Computed values

gaseous TaCl2, name: tantalum dichloride / binary-encounter-Bethe (BEB) theory on Hartree-Fock orbitals with an ωB97M-V threshold (remark: not checked against measurements; Hartree-Fock's electronic state may differ from DFT's; a ground state's spin is unsure) / electron-impact TICS at 70 eV: 11.8 Å² / electron-impact TICS at 100 eV: 11.2 Å² / electron-impact TICS at 200 eV: 8.56 Å² / electron-impact TICS at 500 eV: 4.90 Å² / electron-impact TICS at 1000 eV: 2.94 Å²
gaseous BMe2(iPr), name: isopropyldimethylborane / binary-encounter-Bethe (BEB) theory on Hartree-Fock orbitals with an ωB97M-V threshold (remark: not checked against measurements) / electron-impact TICS at 70 eV: 15.9 Å² / electron-impact TICS at 100 eV: 15.5 Å² / electron-impact TICS at 200 eV: 12.2 Å² / electron-impact TICS at 500 eV: 7.09 Å² / electron-impact TICS at 1000 eV: 4.28 Å²
gaseous SnH3(NMe2), name: (dimethylamido)trihydridotin / binary-encounter-Bethe (BEB) theory on Hartree-Fock orbitals with an ωB97M-V threshold (remark: not checked against measurements) / electron-impact TICS at 70 eV: 12.9 Å² / electron-impact TICS at 100 eV: 12.4 Å² / electron-impact TICS at 200 eV: 9.55 Å² / electron-impact TICS at 500 eV: 5.48 Å² / electron-impact TICS at 1000 eV: 3.29 Å²
gaseous GaCl2(Me-amd), name: dichloro(N,N'-dimethylacetamidinato)gallium / binary-encounter-Bethe (BEB) theory on Hartree-Fock orbitals with an ωB97M-V threshold (remark: not checked against measurements) / electron-impact TICS at 70 eV: 21.8 Å² / electron-impact TICS at 100 eV: 21.4 Å² / electron-impact TICS at 200 eV: 17.2 Å² / electron-impact TICS at 500 eV: 10.4 Å² / electron-impact TICS at 1000 eV: 6.37 Å²
gaseous GeCl(OH)2, name: chlorodihydroxogermanium / binary-encounter-Bethe (BEB) theory on Hartree-Fock orbitals with an ωB97M-V threshold (remark: not checked against measurements) / electron-impact TICS at 70 eV: 9.13 Å² / electron-impact TICS at 100 eV: 9.05 Å² / electron-impact TICS at 200 eV: 7.37 Å² / electron-impact TICS at 500 eV: 4.41 Å² / electron-impact TICS at 1000 eV: 2.69 Å²
gaseous Zn(OSiMe3)2, name: bis(trimethylsiloxo)zinc / binary-encounter-Bethe (BEB) theory on Hartree-Fock orbitals with an ωB97M-V threshold (remark: not checked against measurements) / electron-impact TICS at 70 eV: 27.7 Å² / electron-impact TICS at 100 eV: 27.4 Å² / electron-impact TICS at 200 eV: 22.2 Å² / electron-impact TICS at 500 eV: 13.4 Å² / electron-impact TICS at 1000 eV: 8.25 Å²
gaseous InH3(NCMe), name: (acetonitrile)trihydridoindium / binary-encounter-Bethe (BEB) theory on Hartree-Fock orbitals with an ωB97M-V threshold (remark: not checked against measurements) / electron-impact TICS at 70 eV: 11.4 Å² / electron-impact TICS at 100 eV: 11.1 Å² / electron-impact TICS at 200 eV: 8.96 Å² / electron-impact TICS at 500 eV: 5.41 Å² / electron-impact TICS at 1000 eV: 3.33 Å²
gaseous GeCl2(PMe3), name: dichloro(trimethylphosphine)germanium / binary-encounter-Bethe (BEB) theory on Hartree-Fock orbitals with an ωB97M-V threshold (remark: not checked against measurements) / electron-impact TICS at 70 eV: 21.8 Å² / electron-impact TICS at 100 eV: 20.7 Å² / electron-impact TICS at 200 eV: 15.9 Å² / electron-impact TICS at 500 eV: 9.03 Å² / electron-impact TICS at 1000 eV: 5.40 Å²
gaseous ReO(OMe), name: methoxooxorhenium / binary-encounter-Bethe (BEB) theory on Hartree-Fock orbitals with an ωB97M-V threshold (remark: not checked against measurements; Hartree-Fock's electronic state may differ from DFT's) / electron-impact TICS at 70 eV: 10.2 Å² / electron-impact TICS at 100 eV: 10.2 Å² / electron-impact TICS at 200 eV: 8.50 Å² / electron-impact TICS at 500 eV: 5.19 Å² / electron-impact TICS at 1000 eV: 3.20 Å²
gaseous GeMe2(OMe)2, name: dimethoxydimethylgermane / binary-encounter-Bethe (BEB) theory on Hartree-Fock orbitals with an ωB97M-V threshold (remark: not checked against measurements) / electron-impact TICS at 70 eV: 17.0 Å² / electron-impact TICS at 100 eV: 16.9 Å² / electron-impact TICS at 200 eV: 13.7 Å² / electron-impact TICS at 500 eV: 8.12 Å² / electron-impact TICS at 1000 eV: 4.95 Å²
gaseous Se(OH), name: hydroxoselenium / binary-encounter-Bethe (BEB) theory on Hartree-Fock orbitals with an ωB97M-V threshold (remark: not checked against measurements) / electron-impact TICS at 70 eV: 5.68 Å² / electron-impact TICS at 100 eV: 5.47 Å² / electron-impact TICS at 200 eV: 4.30 Å² / electron-impact TICS at 500 eV: 2.52 Å² / electron-impact TICS at 1000 eV: 1.52 Å²
gaseous AlMe2(acac), name: (acetylacetonato)dimethylaluminium / binary-encounter-Bethe (BEB) theory on Hartree-Fock orbitals with an ωB97M-V threshold (remark: not checked against measurements) / electron-impact TICS at 70 eV: 21.9 Å² / electron-impact TICS at 100 eV: 21.6 Å² / electron-impact TICS at 200 eV: 17.3 Å² / electron-impact TICS at 500 eV: 10.3 Å² / electron-impact TICS at 1000 eV: 6.25 Å²
gaseous RhCl(PF3)2, name: chlorobis(trifluorophosphine)rhodium / binary-encounter-Bethe (BEB) theory on Hartree-Fock orbitals with an ωB97M-V threshold (remark: not checked against measurements; Hartree-Fock's electronic state may differ from DFT's) / electron-impact TICS at 70 eV: 16.7 Å² / electron-impact TICS at 100 eV: 17.4 Å² / electron-impact TICS at 200 eV: 15.3 Å² / electron-impact TICS at 500 eV: 9.79 Å² / electron-impact TICS at 1000 eV: 6.16 Å²
gaseous SbFCl, name: chlorofluoroantimony / binary-encounter-Bethe (BEB) theory on Hartree-Fock orbitals with an ωB97M-V threshold (remark: not checked against measurements) / electron-impact TICS at 70 eV: 7.90 Å² / electron-impact TICS at 100 eV: 7.64 Å² / electron-impact TICS at 200 eV: 6.03 Å² / electron-impact TICS at 500 eV: 3.54 Å² / electron-impact TICS at 1000 eV: 2.15 Å²
gaseous AlMe2(iBu), name: isobutyldimethylaluminium / binary-encounter-Bethe (BEB) theory on Hartree-Fock orbitals with an ωB97M-V threshold (remark: not checked against measurements) / electron-impact TICS at 70 eV: 19.9 Å² / electron-impact TICS at 100 eV: 19.2 Å² / electron-impact TICS at 200 eV: 14.9 Å² / electron-impact TICS at 500 eV: 8.60 Å² / electron-impact TICS at 1000 eV: 5.17 Å²
gaseous Cu(O2CH), name: (formato)copper / binary-encounter-Bethe (BEB) theory on Hartree-Fock orbitals with an ωB97M-V threshold (remark: not checked against measurements; its ionization threshold is unsure; Hartree-Fock's electronic state may differ from DFT's) / electron-impact TICS at 70 eV: 7.49 Å² / electron-impact TICS at 100 eV: 7.89 Å² / electron-impact TICS at 200 eV: 7.27 Å² / electron-impact TICS at 500 eV: 4.96 Å² / electron-impact TICS at 1000 eV: 3.23 Å²
gaseous BCl2(dmae), name: dichloro(2-dimethylaminoethoxy)borane / binary-encounter-Bethe (BEB) theory on Hartree-Fock orbitals with an ωB97M-V threshold (remark: not checked against measurements) / electron-impact TICS at 70 eV: 20.8 Å² / electron-impact TICS at 100 eV: 20.5 Å² / electron-impact TICS at 200 eV: 16.4 Å² / electron-impact TICS at 500 eV: 9.72 Å² / electron-impact TICS at 1000 eV: 5.90 Å²
gaseous Te(NCO)2, name: bis(isocyanato)tellurium / binary-encounter-Bethe (BEB) theory on Hartree-Fock orbitals with an ωB97M-V threshold (remark: not checked against measurements) / electron-impact TICS at 70 eV: 11.9 Å² / electron-impact TICS at 100 eV: 11.9 Å² / electron-impact TICS at 200 eV: 9.79 Å² / electron-impact TICS at 500 eV: 5.94 Å² / electron-impact TICS at 1000 eV: 3.65 Å²
gaseous CH3CF=CH2, name: 2-fluoropropene / binary-encounter-Bethe (BEB) theory on Hartree-Fock orbitals with an ωB97M-V threshold (remark: not checked against measurements) / electron-impact TICS at 70 eV: 7.64 Å² / electron-impact TICS at 100 eV: 7.70 Å² / electron-impact TICS at 200 eV: 6.41 Å² / electron-impact TICS at 500 eV: 3.90 Å² / electron-impact TICS at 1000 eV: 2.41 Å²
gaseous NiBr, name: nickel monobromide / binary-encounter-Bethe (BEB) theory on Hartree-Fock orbitals with an ωB97M-V threshold (remark: not checked against measurements; Hartree-Fock's electronic state may differ from DFT's) / electron-impact TICS at 70 eV: 7.90 Å² / electron-impact TICS at 100 eV: 7.70 Å² / electron-impact TICS at 200 eV: 6.38 Å² / electron-impact TICS at 500 eV: 4.04 Å² / electron-impact TICS at 1000 eV: 2.56 Å²
gaseous SnCl2(AsH3), name: (arsine)dichlorotin / binary-encounter-Bethe (BEB) theory on Hartree-Fock orbitals with an ωB97M-V threshold (remark: not checked against measurements) / electron-impact TICS at 70 eV: 15.3 Å² / electron-impact TICS at 100 eV: 14.3 Å² / electron-impact TICS at 200 eV: 10.6 Å² / electron-impact TICS at 500 eV: 5.93 Å² / electron-impact TICS at 1000 eV: 3.51 Å²
gaseous LaH(NHMe)2, name: hydridobis(methylamido)lanthanum / binary-encounter-Bethe (BEB) theory on Hartree-Fock orbitals with an ωB97M-V threshold (remark: not checked against measurements; Hartree-Fock's electronic state may differ from DFT's) / electron-impact TICS at 70 eV: 17.0 Å² / electron-impact TICS at 100 eV: 16.4 Å² / electron-impact TICS at 200 eV: 12.8 Å² / electron-impact TICS at 500 eV: 7.42 Å² / electron-impact TICS at 1000 eV: 4.47 Å²
gaseous La(SiH3)Cl2, name: dichloro(silyl)lanthanum / binary-encounter-Bethe (BEB) theory on Hartree-Fock orbitals with an ωB97M-V threshold (remark: not checked against measurements; Hartree-Fock's electronic state may differ from DFT's) / electron-impact TICS at 70 eV: 16.3 Å² / electron-impact TICS at 100 eV: 15.3 Å² / electron-impact TICS at 200 eV: 11.5 Å² / electron-impact TICS at 500 eV: 6.46 Å² / electron-impact TICS at 1000 eV: 3.85 Å²
gaseous RuBr2(CO)3, name: dibromotricarbonylruthenium / binary-encounter-Bethe (BEB) theory on Hartree-Fock orbitals with an ωB97M-V threshold (remark: not checked against measurements; Hartree-Fock's electronic state may differ from DFT's) / electron-impact TICS at 70 eV: 19.4 Å² / electron-impact TICS at 100 eV: 19.1 Å² / electron-impact TICS at 200 eV: 15.5 Å² / electron-impact TICS at 500 eV: 9.29 Å² / electron-impact TICS at 1000 eV: 5.70 Å²